transition-state theory on rev-vdW-DF2//r2SCAN+rVV10 (no better than guessing on published processes) gives the initial uptake of tetrakis(dimethylamido)hafnium after the inhibitor (dimethylamino)trimethylsilane (100 Pa; a layer with a one-molecule gap in each cell wherever it stays) on bare W(110) versus amorphous Si3N4 with 4.3 F and 4.3 NH per nm² (precursor at 10 Pa) (remark: this method missed its lab check on sticking probabilities; first steps on ideal surfaces, not a film's selectivity; one patch of a glass that a learned potential made; the limits are for a further step that takes 1 s or no time; the slab has a lower form; this approach missed its lab check on selectivity; uptake on W(110) may be too high) a lower limit of log10 of the uptake rate on W(110) over that on fluorinated Si3N4 (150 °C) of 1.5, a lower limit of log10 of the uptake rate on W(110) over that on fluorinated Si3N4 (250 °C) of 3.0, a lower limit of log10 of the uptake rate on W(110) over that on fluorinated Si3N4 (350 °C) of 4.0, a upper limit of log10 of the uptake rate on W(110) over that on fluorinated Si3N4 (150 °C) of 3.1, a upper limit of log10 of the uptake rate on W(110) over that on fluorinated Si3N4 (250 °C) of 4.4 and a upper limit of log10 of the uptake rate on W(110) over that on fluorinated Si3N4 (350 °C) of 5.3.